First-principles data

[SevenNet-0 (machine-learned potential)] CaSrTi2O6 (#123): volume = 12 Å³/atom
[DFT-PBEsol] Y2InN3 (#71) (remark: doubtful): hole mass (harmonic mean over directions) = 0.543 m_e
[DFT (LDA)] TiSiC2 (#156) (remark: doubtful): hole mass (harmonic mean over directions) = 1.886 m_e
[DFT-PBE] RuCoPtNi (#47): net moment = 0.8 μB/atom
[rigid-ion Morse (force field)] Li2TiO3 (Immm): energy relative to the C2/c order = -25.48 meV/atom
[revPBE+D3(BJ)] Cd2ZnTe3 (#9) (remark: doubtful: it includes the strain energy of another functional's geometry): energy relative to the Imm2 order = -1.790 meV/atom
[HSE06@PBE] GaAlN2 (P3m1): theoretical band gap = 4.2 eV
[SCAN] body-centered cubic tantalum: density of states within about 0.2 eV of the Fermi level = 1.276 states/eV per atom, mean Fermi velocity = 6.389 10⁵ m/s, shear modulus (Hill average) = 59.89 GPa, Young's modulus (Hill average) = 164.2 GPa, elastic constant C11 = 295.4 GPa, elastic constant C12 = 170.1 GPa; vs expt.: shear modulus 68.61 GPa (298 K, quasi-isotropic), Young's modulus 180 GPa (bcc), C11 260.23 GPa (cubic, single crystal, 298 K), C12 158 GPa (bcc, single crystal)